Calculated properties

compound, symmetry, system, functional, remark, result
KO6Sn2Ti, No. 38, -, GGA-PBE, -, heat of formation -1.72 eV atom⁻¹
CsCl-type RuTi(110) surface, -, film 8.7 angstroms in thickness, GGA-PBE, -, "near-Fermi-level density of states (DOS, window half-width ≈ 0.2 eV) 0.738 states/eV per atom"
HfTiN2, P4/mmm, "V substituting for Hf, 1 in 8", r²SCAN, -, lattice parameter a 3.097 Å; unit cell dimension c 4.366 Å; mean dopant-site bond length (CN = 6) 2.173 Å; volumetric strain based on volume per atom -1.592 %
C2NTa6, No. 149, "neutral carbon vacancy (site 1 of 2), 27-site supercell, all Δμ = 0 relative to the elemental phases", GGA-PBEsol, -, formation enthalpy 2.56 eV
NbW2CN2, P-6m2, "(11-20) surface, 5.8 Å film", LDA, -, surface energy 3.45 J m-2
α-Ge3N4, -, "oxygen at the nitrogen position (site 2 of 4), 1 out of 16", LDA, doubtful, total magnetization of the cell 0.009 Bohr magnetons; maximum local spin moment 0.000 Bohr magnetons
CTaW, No. 156, -, GGA-PBEsol, without LO-TO splitting, highest optical phonon frequency at Γ 682 cm⁻¹
ordered Ga0.5Al0.5N, No. 156, "phosphorus at the nitrogen position (next to 3 Al and 1 Ga), 1 out of 18", GGA-PBE, doubtful: it includes the strain energy of another functional's geometry, ΔE_sub 2.64 eV
Ga6NbV, No. 12, -, LDA, -, "near-Fermi-level density of states (DOS, window half-width ≈ 0.4 eV) 0.303 states/eV per atom"
ordered Sc0.5Ga0.5N(010) surface, No. 59, film 4.5 angstroms in thickness, LDA, doubtful: it includes the strain energy of another functional's geometry, surface energy 1.20 J m-2
Mg3CTe, Pm-3m, "Bi substituting for Te, 1 in 8", revPBE, doubtful: it includes the strain energy of another functional's geometry, ΔE_sub 1.60 eV
L11 CuPt, -, "neutral copper vacancy, periodic cell with 32 atoms", GGA-PBE, -, average outward displacement of the defect's nearest neighbors -0.021 Å; greatest distance moved by any host atom 0.025 Å